## HfZrO4 (Cmmm), S on O's site, on the 4j site with 2 Hf + 1 Zr neighbours at a mean 2.10 Å
r2SCAN results
QTAIM charge of the S atom with the defect in the +6 charge state: 2.56 e
QTAIM charge of the S atom with the defect in the +4 charge state: 1.25 e
QTAIM charge of the S atom with the defect in the 0 charge state: -1.19 e